DFT results

Compound	Space group	System	Method	Remark	Result
thortveitite-type Cd2As2O7	C2/m, no. 12	(110) facet	G₀W₀@r2SCAN, with the vacuum from r2SCAN	edges about 0.5 eV deeper on a face of like energy	EA (G0W0, most stable surface) 4.24 eV; ionisation energy of the most stable surface (G₀W₀) 8.66 eV
ordered In0.5GaAl0.5O3	C2/c, no. 15	(110) facet	G₀W₀@r2SCAN, with the vacuum from r2SCAN	about 0.4 eV more on a face of like energy	EA (G0W0, most stable surface) 3.97 eV; ionisation energy of the most stable surface (G₀W₀) 8.58 eV
YAlN2	Pmc2_1, no. 26	(110) facet	G₀W₀@r2SCAN, with the vacuum from r2SCAN	-	EA (G0W0, most stable surface) 1.28 eV; ionisation energy of the most stable surface (G₀W₀) 4.15 eV
orthorhombic FeSi2	-	(110) facet	band alignment in G0W0 (on r2SCAN's bands)	-	EA (G0W0, most stable surface) 3.85 eV
BiZrO4	P-1	(01-1) surface	band alignment in G0W0 (on r2SCAN's bands)	about 0.4 eV less on a face of like energy	EA (G0W0, most stable surface) 4.59 eV
beta-Lu2Si2O7	-	(110) facet	G₀W₀@r2SCAN, with the vacuum from r2SCAN	-	EA (G0W0, most stable surface) 1.57 eV; ionisation energy of the most stable surface (G₀W₀) 9.17 eV
Ba3(BO3)As	P6_3/mmc, no. 194	(10-12) facet	G₀W₀@r2SCAN, with the vacuum from r2SCAN	about 0.6 eV more on a face of like energy	EA (G0W0, most stable surface) 0.03 eV; ionisation energy of the most stable surface (G₀W₀) 2.99 eV
rhombohedral Ca3SiO5	-	(11-20) facet	G₀W₀@r2SCAN, with the vacuum from r2SCAN	from the mean of two faces 1.0 eV apart; a learned potential puts a cut that couldn't be used 0.45 J/m² lower	EA (G0W0, most stable surface) 0.63 eV; ionisation energy of the most stable surface (G₀W₀) 6.33 eV
K2NiF4-type Ba2SnO4	-	(001) facet	G₀W₀@r2SCAN, with the vacuum from r2SCAN	-	EA (G0W0, most stable surface) 0.38 eV; ionisation energy of the most stable surface (G₀W₀) 5.13 eV
BaSr2MgSi2O8	P-3m1	(01-11) surface	G₀W₀@r2SCAN, with the vacuum from r2SCAN	about 2.3 eV more on a face of like energy	EA (G0W0, most stable surface) -2.02 eV; ionisation energy of the most stable surface (G₀W₀) 5.83 eV
Sc2Ti2O7	C2/m, no. 12	(111) facet	G₀W₀@r2SCAN, with the vacuum from r2SCAN	about 0.9 eV more on a face of like energy	EA (G0W0, most stable surface) 2.06 eV; ionisation energy of the most stable surface (G₀W₀) 8.03 eV
MgGa2GeN4	Pmn2_1, no. 31	(110) facet	G₀W₀@r2SCAN, with the vacuum from r2SCAN	about 0.6 eV more on a face of like energy	EA (G0W0, most stable surface) 2.56 eV; ionisation energy of the most stable surface (G₀W₀) 6.55 eV